Calculated properties

At the optB86b-vdW level, an antiparallel bilayer of ZrSe2 sliding from AbC AcB to AbC BaC stacking (under a vertical pressure of 4 GPa, sites lettered from the bottom, anions in capitals) (remark: the same calculation in r2SCAN+rVV10 missed its lab check; sensitive to the choice of valence shells) shows a shear domain wall thickness in the FK model of 2.61 nm.
At the optB86b-vdW level, a parallel-aligned MoS2 bilayer undergoing in-plane interlayer translation from AbA BcB to AbA CaC registry (compressed along the stacking direction at 1 GPa, stacking written bottom first, anions in caps) (remark: the same calculation in r2SCAN+rVV10 missed its lab check; sensitive to the choice of valence shells) shows a shear domain wall thickness in the FK model of 3.33 nm.
At the rev-vdW-DF2 level, a pair of identically oriented InSe monolayers undergoing interlayer slip from AbbA BccB to AbbA CaaC stacking (biaxial strain ε = +2%, site order: bottom to top, uppercase = anion) (remark: the same calculation in r2SCAN+rVV10 missed its lab check; sensitive to the choice of valence shells) shows a shear domain wall thickness in the FK model of 3.16 nm.